Calculations on a freestanding (011)-oriented antipolar Pbca Hf$_{0.5}$Zr$_{0.5}$O$_{2}$ thin film with a thickness of 8 cation layers (indexed with a = 10.0 Å, b = 5.2 Å, c = 5.1 Å, alternating Hf/Zr layers, coverage of 6 H$_{2}$O per 73 Å² surface cell on each side) with r2SCAN+rVV10 (remark: not checked against measurements; some molecules are loosely bound and turn easily; sensitive to the arrangement of H) yield a bulk-referenced out-of-plane strain between cation planes 7 and 8 (labeled from the higher-vacuum-level side) of -2.6 %.